Computed values

Si3N4 on the polar faces of Al0.25Ga0.75N, interstitial H (charge -1; 2.6 Å into the Al0.25Ga0.75N from the interface at the metal face (0001) of Al0.25Ga0.75N; nearest its centre are H at 0.0 Å, Al at 1.8 Å and Al at 1.8 Å) in a stack by PBEsol on HSE06 geometries (remark: atoms' shifts narrowly missed their lab check; one small model of the interface) => initial-state N 1s binding-energy shift caused by the defect (one atom 2.4 Å from the defect's centre) -0.65 eV, initial-state Ga 2p binding-energy shift caused by the defect (mean over 3 atoms 2.6 Å from the defect's centre) -0.35 eV, initial-state Ga 2p binding-energy shift caused by the defect (mean over 4 atoms 3.7 Å from the defect's centre) -0.45 eV
SiO2 on the polar faces of Al0.25Ga0.75N, Ga dangling bond (backed by three N) with Si in place of the Ga (charge +2; 1.6 Å into the Al0.25Ga0.75N from the interface at the metal face (0001) of Al0.25Ga0.75N; nearest its centre are Si at 0.0 Å, N at 1.7 Å and N at 1.7 Å) in a stack by PBEsol on HSE06 geometries (remark: atoms' shifts narrowly missed their lab check; one small model of the interface) => initial-state N 1s binding-energy shift caused by the defect (one atom 1.7 Å from the defect's centre, the lower in value of 2 sorts there) 1.34 eV, initial-state N 1s binding-energy shift caused by the defect (one atom 1.7 Å from the defect's centre, the higher in value of 2 sorts there) 1.46 eV, initial-state N 1s binding-energy shift caused by the defect (one atom 1.8 Å from the defect's centre) 1.31 eV, initial-state N 1s binding-energy shift caused by the defect (one atom 2.0 Å from the defect's centre) 1.53 eV, initial-state Ga 2p binding-energy shift caused by the defect (one atom 2.6 Å from the defect's centre) 1.26 eV, initial-state Al 2p binding-energy shift caused by the defect (one atom 2.6 Å from the defect's centre) 1.29 eV
Al2O3 on Al0.25Ga0.75N(0001), N dangling bond (backed by three Ga) (charge -1; 1.0 Å into the Al0.25Ga0.75N from the interface at the N face (000-1) of Al0.25Ga0.75N; nearest its centre are N at 0.0 Å, Ga at 1.9 Å and Ga at 1.9 Å) in a stack by PBEsol on HSE06 geometries (remark: atoms' shifts narrowly missed their lab check; one small model of the interface; the glass has partly ordered) => initial-state N 1s binding-energy shift caused by the defect (one atom 0.0 Å from the defect's centre) -1.91 eV, initial-state Ga 2p binding-energy shift caused by the defect (mean over 3 atoms 1.9 Å from the defect's centre) -0.81 eV, initial-state Ga 2p binding-energy shift caused by the defect (one atom 3.1 Å from the defect's centre) -0.46 eV, initial-state N 1s binding-energy shift caused by the defect (mean over 3 atoms 3.1 Å from the defect's centre) -0.54 eV, initial-state N 1s binding-energy shift caused by the defect (mean over 6 atoms 3.2 Å from the defect's centre) -0.41 eV, initial-state O 1s binding-energy shift caused by the defect (one atom 3.4 Å from the defect's centre) -0.44 eV